Calculations on the reaction Hf* + 4 Cl* + 4 iPrOH(g) → Hf vacancy + Hf(OiPr)4(g) + 4 HCl(g) at a top Hf atom (originally bonded to 4 O and 3 Cl) on chlorinated (-111) facet of m-HfO2 carrying 9.2 Cl per square nanometre (1.31 nm² surface cell) with ωB97M-V//r2SCAN+rVV10 (remark: r2SCAN+rVV10 missed its lab check on which materials etch; includes the strain of a crowded layer; may include a rearrangement of the surface) yield an overall reaction energy per atom removed of 2.66 eV.
With DD-r2SCAN, we obtain for a Ti-on-B substitution (Ti(B)) in c-boron nitride (spin magnetic moments of 1 and 2 μB in charge states 0 and -1, respectively) a mass-weighted displacement ΔQ between the charge states (0/-1) of 0.48 amu^½ Å and a largest displacement of an atom between the charge states (0/-1) of 0.05 Å.
With r2SCAN ΔSCF, we obtain for an O atom (neighbours Ga at 1.89 Å (which has 4 O), Ga at 1.90 Å (5 O), In at 2.33 Å (6 O), In at 2.48 Å (6 O)) in amorphous indium gallium zinc oxide with an atomic ratio of In:Ga:Zn = 2:1:2 (defect-free quenched configuration #7) (remark: not checked against measurements; a learned potential made the glass) a core-level O 1s binding-energy shift (relative to its element's mean in the defect-free film) of 0.78 eV.
Calculations on hydroxylated rutile SnO2(110) with 4.7 terminal and 4.7 bridging OH per nm², 2.3 OH per nm² of which were then replaced by Br (1.29 nm² surface cell) with r2SCAN+rVV10 (remark: from a provisional projection; sensitive to the slab's thickness) yield a mean Br-Sn ICOHP (added Br bonded to 1 Sn) of -4.31 eV and a mean Br-Sn bond order ICOBI (added Br bonded to 1 Sn) of 0.64.
With transition-state theory on r2SCAN+rVV10 with PBEsol's prefactor, we obtain for a single Bi adatom at a square-microfacet (A-type) step on the Hf(0001) surface (remark: this method missed its lab check on barriers; the slab's magnetism may be an artefact) a rate per path of hopping on the terrace (25 °C) of 3.1e+10 s⁻¹.
Calculations on the reaction GaBr2* + F* + SiBr4(g) → GaBr3* + SiFBr3(g) at a top Ga atom (originally bonded to 3 N and 3 F) on GaN(0001) with F:Ga(top) = 3:4 (1.40 nm² surface cell) with RPBE//r2SCAN+rVV10 (remark: not checked against measurements; a state may be metastable; the polar slab has an unscreened field) yield a reaction energy of the ligand's uptake of -0.73 eV.
Calculations on an O dangling bond (back-bonded to two Al atoms) with added H near the amorphous Al2O3/monolayer WSe2 interface (1.3 Å from interface 1 on the amorphous Al2O3 side) with r2SCAN+rVV10 (remark: one site in one model; a lower structure may be missing; not checked against measurements) yield a binding energy (positive if bound) relative to a free H atom (Fermi level at the VBM of monolayer WSe2) of 3.86 eV, a binding energy (positive if bound) relative to a free H atom (Fermi level at mid-gap of monolayer WSe2) of 3.16 eV and a binding energy (positive if bound) relative to a free H atom (Fermi level at the CBM of monolayer WSe2) of 2.45 eV.
With DFT (r2SCAN), we obtain for an O atom (bonded to 1 In and 2 Ga; 2.71 Å from the defect) at interstitial H (charge +1; as a hydroxyl; nearest metals Ga at 2.5 Å, In at 2.6 Å, Ga at 2.7 Å, In at 2.9 Å and Ga at 2.9 Å) in amorphous indium gallium zinc oxide with an atomic ratio of In:Ga:Zn = 2:3:1 (remark: not checked against measurements; a learned potential made the glass; without the cell's charged background, about 0.2 eV higher per unit of positive charge; with the core hole its sign may differ) an initial-state O 1s binding-energy shift (relative to its element's mean in the defect-free film) of -0.65 eV and an initial-state O 1s binding-energy shift (relative to the same atom without the defect) of -0.11 eV.
With RPBE//r2SCAN+rVV10, we obtain for the etch step *Co + *F → CoF(g) (the Co is an adatom, and takes F from the terrace) on (0001) surface of cobalt carrying 1.2 F per nm² on the terrace (0.84 nm² surface cell) (remark: not checked against measurements; the open-shell product is less sure) a reaction energy (to the separated products) of 2.62 eV and a desorption energy of the gaseous product of 2.77 eV.
Calculations on the reaction cyclo[CH2CH2CH2CH2CH2CH]* → cyclo[CH2CH2CH2CH2CHCH]* + H* on Si/Ti-terminated C54-TiSi2(131) (axes a < b < c) with rev-vdW-DF2 yield a C-H distance in the transition state (breaking bond) of 1.58 Å, a magnitude of the transition state's imaginary frequency (rigid slab) of 789 cm-1, a net Bader charge on the adsorbate in the transition state of -0.50 e and a zero-point correction to the forward barrier of -0.17 eV.
Calculations on the reaction AlI3* → AlI2* + I* on Al-terminated Al3Ti(110) precovered with 17.9 Ti per nm² (1.4 nm² cell) with harmonic transition-state theory on RPBE//rev-vdW-DF2 (remark: the surface itself rearranges; the program warned about an electronic state; an adsorbate has partly split; it may split as it lands; the saddle is mainly another motion than the bond's breaking; may be too fast, as any rise to the separated fragments isn't counted; further bonds break past the saddle) yield a log10 of the forward rate constant in s⁻¹ (200 °C) of 11.8, a log10 of the forward rate constant in s⁻¹ (300 °C) of 11.9 and a log10 of the forward rate constant in s⁻¹ (400 °C) of 12.0.
Calculations on the reaction Zr* + 4 F* + 2 HCOOH(g) → Zr vacancy + ZrF2(HCOO)2(g) + 2 HF(g) at a top Zr atom (originally bonded to 6 F; already out on the surface, 6.4 Å from its lattice site) on fluorinated monoclinic ZrO2(-111), with 18.0 F per nm² (in a rebuilt form of the surface, 1.33 nm² cell) with RPBE//r2SCAN+rVV10 (remark: r2SCAN+rVV10 missed its lab check on which materials etch; the surface has many rebuilt forms, and lower ones may exist; the surface is metastable, as it has a lower form) yield an overall reaction energy per atom removed of 1.78 eV.
With r2SCAN + T-matrix and Boltzmann transport, we obtain for a Pt-on-Al substitution (Pt(Al)) in corundum (aluminum(III) oxide) (1E20 defects/cm3 of charge -3, Pt relaxes away from the ideal site, phonon scattering by carriers not included) (remark: this method missed its lab check on dopants that give free carriers; the defect's scattering is probably a little low) a mean phonon-defect scattering rate from the force-constant change alone (2 THz) of 8.1 ns⁻¹, a mean phonon-defect scattering rate from the force-constant change alone (3 THz) of 52 ns⁻¹, a mean phonon-defect scattering rate from the force-constant change alone (4 THz) of 220 ns⁻¹, a mean phonon-defect scattering rate from the force-constant change alone (6 THz) of 380 ns⁻¹, a mean phonon-defect scattering rate from the force-constant change alone (8 THz) of 300 ns⁻¹ and a mean phonon-defect scattering rate from the force-constant change alone (12 THz) of 300 ns⁻¹.
Calculations on cleavage on the (111) plane of SrO (Fm-3m) (cut between atomic planes 1.49 Å apart, with Sr outermost on one side and O on the other) with DFT (r2SCAN) (remark: on a k-mesh that may miss the band edges) yield a computed band gap (at a rigid opening of 1.05 Å) of 0.53 eV, a computed band gap (at a rigid opening of 1.4 Å) of 0.00 eV, a computed band gap (at a rigid opening of 1.9 Å) of 0.00 eV, a computed band gap (at a rigid opening of 2.6 Å) of 0.00 eV and a computed band gap (at a rigid opening of 3.6 Å) of 0.00 eV.
With B3LYP-D4/C-PCM, we obtain for the second intermediate in the aqueous cleavage of the Ge-N bond of GeF3-NHGe(OH)3 (a cluster model of the oxidised surface of a nitride of Ge) by F⁻ (3 further explicit waters, etchant at 1 mol/L, associative path; at this point: adduct) a Ge-N distance (bond to the leaving group) of 1.921 Å, a Ge-O distance (new bond) of 2.032 Å and an angle between the new bond and the bond to the leaving group of 90 degrees.
With r2SCAN+rVV10, we obtain for the reaction Sr-O + HCl → Sr-Cl + H-O of one molecule with one Sr-O bond in non-crystalline SrTiO3 (at one 2.48 Å bond picked for a low transition state, with the attacked Sr bonded to 7 O, and the leaving O to 1 Ti and 3 Sr at angles of 96°, 98° and 156° to the bond, in the product) (remark: a learned potential made the glass; other bonds change too; the molecule falls apart with no barrier; the attacked bond doesn't fully break) a distance from the attacked Sr to the leaving O of 2.63 Å, a distance from the attacked Sr to the molecule's Cl of 3.31 Å, a distance from the molecule's Cl to the transferred H of 3.23 Å and a distance from the leaving O to the transferred H of 1.01 Å.
With optB88-vdW//rev-vdW-DF2, we obtain for bond cleavage in AlCl3* yielding AlCl2* and Cl* on the Al/Ir-terminated (110) facet of IrAl decorated with Ir adatoms at 15.6 nm⁻² (surface cell area 1.02 nm²) (remark: the same calculation in rev-vdW-DF2 missed its lab check on clean surfaces' barriers) an energy of the transition state relative to the gas-phase reactant of -2.01 eV.
With DD-r2SCAN, we obtain for Cd on Ga's site next to a vacancy of P in zinc-blende GaP (F-43m) (in its lowest form at each charge) (remark: the spin is unsure; not checked against measurements) a transition level above valence band (-1/-2) of 1.70 eV, a pressure coefficient of the transition level's height above the valence band (-1/-2) of -8 meV/GPa and a pressure coefficient of the transition level's depth below the conduction band (-1/-2) of -10 meV/GPa.
With r2SCAN with HSE06 band edges, we obtain for interstitial Au (Au(i)) in ZrSiO4 (zirconium(IV) silicate) (No. 141) (remark: a lower state may be missing; the guest may have taken a host atom's site; the carriers may be the host's own; such peaks were too low in GaN) an emission peak if radiative (hole capture at charge -1) of 1.88 eV.
With r2SCAN+rVV10//rev-vdW-DF2, we obtain for the loss of one H atom from adsorbed CH3OH to the Ir(211) surface, leaving CH2OH* and H*, at a CH2CHCH2 precoverage of 1.8 per nm² (surface cell area 1.09 nm²) (remark: the same calculation in rev-vdW-DF2 missed its lab check on clean surfaces' barriers; any barrier to entering the layer is left out) an energy of the transition state relative to the gas-phase reactant of -0.44 eV.
Calculations on HCOOH(ads) → CHOH(ads) + O(ads) on Ru(0001) with 1.3 nm⁻² of preadsorbed 1,5-cyclooctadiene (1.59 nm² cell, cod: 1,5-cyclooctadiene) with optB88-vdW//rev-vdW-DF2 (remark: not checked against measurements; an adsorbed state may be short-lived) yield a reaction energy (each species adsorbed separately) of -0.48 eV.
With rev-vdW-DF2, we obtain for an ordered monolayer of the carboxylic acid C7H5F9O2 (R-COOH → RCOO* + H*, R = 1H,1H,2H,2H-perfluorohexyl, H* on a surface anion) on (001) face of bare monoclinic WO3 (molecules packed at 3.69 per nm², 2 to a cell) (remark: protons moved, so the layer isn't quite the equation's product) a number of gauche bonds in the tails of 0 per cell, a mean number of bonds to the surface of 1 per molecule and a mean bond length from the molecule's O to the surface's W of 2.23 Å.
With HSE06-D3(BJ)//r2SCAN+rVV10, we obtain for the etch step (*GeH)(*Si)2SiH + H2O2(g) → (*GeH)(*Si)SiH(OH) + *Si(OH) (H2O2 breaking the Si-Si back bond) on Si0.5Ge0.5(100)-(2×1), with one H on each dimer atom (at the Si that starts bonded to H at 1.49, Si at 2.35, Si at 2.36 and Ge at 2.46 Å, whose 2.36 Å bond breaks, 1.22 nm² cell) (remark: not checked against measurements; one random arrangement of the alloy) a reaction energy (from the separated reactants to the product) of -4.08 eV.
Calculations on an O vacancy with added H near the interface of SiO2 on Si0.75Ge0.25(001) strained to Si (0.4 Å into the amorphous SiO2 from interface 1) with HISS (remark: one site in one model; one charge is only metastable; its rebonding leaves an atom further out short of a bond; its depth differs with its charge; the same calculation in HSE06 missed its lab check) yield a transition level above valence band of Si0.75Ge0.25 (0/-1) of 1.28 eV.